{"compound": "Ga7AlS8", "space_group": "P3m1", "system": "(0001) in-plane biaxial strain of +2%", "method": "PBEsol+D3(BJ)", "m_h* (harmonic average over directions) [m_e]": 0.588}
{"compound": "CaCd2S3", "space_group": "C2/m", "method": "r²SCAN", "m_h* (harmonic average over directions) [m_e]": 0.521, "Hill-averaged shear modulus G_H [GPa]": 34.90, "polycrystalline Young's modulus (Hill) [GPa]": 90.43, "Poisson's ratio from the Hill-averaged bulk and shear moduli": 0.295, "longitudinal wave velocity of the polycrystalline aggregate [km s⁻¹]": 5.052}
{"compound": "UO2Cl2", "space_group": "R-3m", "method": "r²SCAN+D3(BJ)", "remark": "doubtful", "m_h* (harmonic average over directions) [m_e]": 2.438}
{"compound": "Cd4ZnSTe4", "space_group": "Cm", "method": "GLLB-SC", "m_h* (harmonic average over directions) [m_e]": 0.220}
{"compound": "BaZrO3", "space_group": "P21/m", "method": "DFT-LDA", "remark": "doubtful", "m_h* (harmonic average over directions) [m_e]": 3.008}
{"compound": "Ge4SeTe3", "space_group": "Cm", "method": "r²SCAN", "m_h* (harmonic average over directions) [m_e]": 0.212}
{"compound": "KHF2", "space_group": "P6_3/mmc", "method": "HSE", "remark": "doubtful", "m_h* (harmonic average over directions) [m_e]": 4.892}
{"compound": "GaAlSe2", "space_group": "P-6m2", "method": "rMGGAC", "m_h* (harmonic average over directions) [m_e]": 0.589, "median energy of optical transitions [eV]": 6.151}
{"compound": "C4H10", "space_group": "P21/c", "system": "at 4 GPa", "method": "rVV10", "remark": "doubtful", "m_h* (harmonic average over directions) [m_e]": 1.793}
{"compound": "C8H5ClAs4", "space_group": "P-1", "method": "rVV10", "m_h* (harmonic average over directions) [m_e]": 1.872}
{"compound": "KMgSbBr2Cl4", "space_group": "C2", "method": "r²SCAN+rVV10", "m_h* (harmonic average over directions) [m_e]": 2.272}
{"compound": "KLiNb2S6", "space_group": "R3", "system": "+3% equibiaxial strain in (10-10), other strain components zero", "method": "r²SCAN", "remark": "doubtful", "m_h* (harmonic average over directions) [m_e]": 0.871}
{"compound": "C4H8N2O2S", "space_group": "P-1", "method": "HSE06+D3", "remark": "doubtful", "m_h* (harmonic average over directions) [m_e]": 4.533}
{"compound": "RbMnCl3", "space_group": "Pm-3m", "method": "MS1", "m_h* (harmonic average over directions) [m_e]": 1.359, "largest atomic spin magnetic moment [μ_B]": 4.502, "measured": "RbMnCl3 (phase not stated): ordered moment = 4.2 μB (for Mn, 4.2 K, from (102) magnetic line, neutron diffraction)"}
{"compound": "SrYAgSe3", "space_group": "Cmcm", "system": "+1.5% biaxial strain in the (100) plane, other dimensions held", "method": "GGA-PBEsol", "m_h* (harmonic average over directions) [m_e]": 0.370, "strain energy [meV per atom]": 3.561, "mean in-plane normal stress in the tension-positive convention [GPa]": 1.549}
{"compound": "HgAl4As4Se", "space_group": "R3m", "method": "r²SCAN", "m_h* (harmonic average over directions) [m_e]": 0.326}